[HISS] intact Sn–Al bond near the interface of amorphous Al2O3 on a SnO(001) substrate, d_int = 0.7 Å in SnO (interface #1), 1NN shell: 1 Al, 4 O (remark: one site in one model; shallow levels aren't counted): stable charge state for EF from EV to EC in SnO = 0.00 e